Simulation summary

Q: What does r²SCAN give for rhombohedral Y2O3 (yttrium oxide) (R-3c)?
A: The electron density of states mass is 0.56 m_e, the effective density of conduction states at 300 K is 1e+19 per cm³, the distance to the next conduction band is 1.20 eV, the hole mass is 3.2 m_e, the hole density of states mass is 13 m_e and the effective density of valence states at 300 K is 1.2e+21 per cm³.

Q: What does r2SCAN+rVV10 give for rhombohedral BiNa2RbCl6 (R3)?
A: The energy above hull is 28 meV/atom, the cohesive energy is 3.17 eV/atom, the density is 3.21 g/cm³ and the formation energy with spin-orbit coupling is -1.773 eV/atom.

Task: estimate the r²SCAN result for tetragonal GaFeMnCr (I-4m2).
Answer: interband ε2 (3 eV) 15 and interband ε2 (5 eV) 8.4

Q: What does r²SCAN give for tetragonal W5Nb4 (I4/mmm)?
A: The elastic constant (C11) is 412 GPa, the elastic constant (C12) is 167 GPa, the elastic constant (C13) is 165 GPa, the elastic constant (C33) is 429 GPa, the elastic constant (C44) is 76.4 GPa and the elastic constant (C66) is 72.1 GPa.

Task: estimate the r²SCAN result for Mo2Ga2C (P63/mmc).
Answer: electrons per atom (filled shells, Mo 4d) 5.2, band centre from the Fermi level (filled shells, Mo 4d) -3.34 eV, electrons per atom (filled shells, Ga 4s) 1.1, band centre from the Fermi level (filled shells, Ga 4s) -6.25 eV, electrons per atom (filled shells, Ga 4p) 2.0 and band centre from the Fermi level (filled shells, Ga 4p) -3.36 eV

Task: estimate the r²SCAN result for orthorhombic Zn3NiY3 (Imm2).
Answer: plasma frequency 3.25 eV, rms Fermi velocity 3.32 ×10⁵ m/s, resistivity times mean free path 16.6 ×10⁻¹⁶ Ω m², lowest plasma frequency 1.99 eV, highest plasma frequency 4.02 eV and resistivity times mean free path along best axis 11.6 ×10⁻¹⁶ Ω m²

Q: What does r²SCAN give for monoclinic Au3Mg9Ba (C2/m)?
A: The colour CIELAB (L*) is 88, the colour CIELAB (a*) is 0.00, the colour CIELAB (b*) is 2 and the colour CIELAB (C*) is 2.

Task: estimate the r²SCAN result for orthorhombic Cu3YLa (Cmcm).
Answer: unscreened plasma energy of free electrons 3.65 eV, least unscreened plasma energy over polarisations 3.09 eV, lowest plasmon 12.17 eV, plasmonic quality −ε1/ε2 at 633 nm 1.1, sunlight absorbed by an opaque piece 32 % and daylight through a 10 nm film 45 %